DFT results

DFT-r2SCAN gives HfPbF$_{6}$ (space group Cmme) a ΔH$_{f}$ of -3.6 eV per atom.
r2SCAN with spin-orbit coupling gives Zr$_{3}$Te$_{4}$S$_{2}$ (space group P3m1) a Fermi-surface-averaged spin splitting in r²SCAN of 7 meV.
DFT-r2SCAN predicts that SrTiGeO5 (space group P21/c) has an ε$_{∞}$ of 4.21, a minimum optical phonon frequency at q = 0 of 52 cm^-1, a max. Gamma-point phonon frequency (incl. LO/TO splitting) of 880 cm^-1, a lowest IR-active phonon frequency of 90 cm^-1 and a zero-frequency birefringence of 2.37.
r2SCAN+rVV10 gives SnCdLi$_{2}$S$_{4}$ (space group Pmn2$_{1}$) a ΔH$_{f}$ of -1.0 eV per atom.
DFT-r2SCAN gives LiZr2Pb (space group Fm-3m) an atomic volume of 21 Å³ per atom.
r2SCAN+rVV10 gives Rb$_{2}$Te$_{2}$ (space group Pbam) an atomic volume of 39 Å³ per atom.
DFT-r2SCAN predicts that BiTl$_{3}$F$_{6}$ (space group P-6) has a net magnetic moment μ of 0.0 Bohr magnetons per atom.
r2SCAN+rVV10 predicts that Rb2K2MgP2 (space group R-3m) has a density of 2.08 g/cm3, an E$_{hull}$ (compound itself excluded from the hull) of 92 meV per atom and an atomisation energy per atom of 2.22 eV per atom.
DFT-PBEsol gives SnNb2CCl2 (space group P-3m1) a net magnetic moment μ of 0.0 Bohr magnetons per atom.
DFT-HSE06 predicts that Sr4Re7O28Cl (space group P1) has a computed E$_{g}$^dir of 3.58 eV.
r2SCAN+rVV10 gives InSeCl (space group P3m1) a ΔH$_{f}$ of -1.0 eV per atom.
DFT-PBEsol predicts that VTaC$_{2}$ (space group R-3m) (wavelength: 633, thickness: 10) has a minimum plasma frequency over polarization directions of 4.98 eV, a ratio of the second-largest to the largest principal plasma energy of 1, a spectral reflectance at 633 nm of 48 %, a plasmonic quality factor −ε$_{1}$/ε$_{2}$ at 633 nm of 0.00, a CIELAB L* of 74 and a redness (a*) of 0.00.